{"compound": "trigonal CuScSe₂", "space_group": "P3m1, No. 156", "system": "Hᵢ", "method": "the study of a defect in HSE06 (on r2SCAN's structures)", "HSE06 donor ionization energy [eV]": 0.86, "HSE06 defect acceptor level above the VBM [eV]": 0.71, "deepest defect level from the nearest band edge (HSE06) [eV]": 0.71}
{"compound": "Hf6CCl12", "space_group": "R-3", "system": "interstitial H", "method": "DFT-HSE06", "HSE06 donor ionization energy [eV]": 1.11}
{"compound": "cubic CdIr₂Se₄", "space_group": "Fd3̄m, No. 227", "system": "Hᵢ", "method": "the study of a defect in HSE06 (on r2SCAN's structures)", "HSE06 donor ionization energy [eV]": 0.57, "HSE06 defect acceptor level above the VBM [eV]": 1.10, "deepest defect level from the nearest band edge (HSE06) [eV]": 0.57}